Simulation summary

formula & symmetry & case & theory & result \\
\hline
Au1 Mn1 Sb2 & Pm & - & DFT-r2SCAN & field gradient Vzz (Mn) -1.65 ×10²¹ V/m²; field gradient's asymmetry (Mn) 0.39; quadrupole coupling size (Mn) 13.2 MHz; highest NQR line (Mn) 3.84 MHz \\
Ir1 Pt2 Rh1 & P4mm & Mössbauer signal from 193Ir nuclei & DFT-r2SCAN & isomer shift against Ir metal (Ir) 0.12 mm/s \\